Formula, Case, Method, DOS within ~0.4 eV of EF [states/eV per atom]
NbMo2Se4Te2, "Bi_Mo center (next to 6 Se) in a sheet, 1-in-6 replacement", PBEsol, 0.441